WC predicts that RbBaAs (space group P63/mmc) has an E_form of -0.76 eV/atom.